Calculated properties

rhombohedral Ge$_2$SiC (R3m), (11$\bar{2}$0) surface, 3.5 Å thick film by LDA => ionization potential (IP) 5.03 eV
monoclinic MgCu$_2$TiO$_4$ (C2/m), (010) surface, 7.6 Å thick film by GGA-PBE => ionization potential (IP) 4.64 eV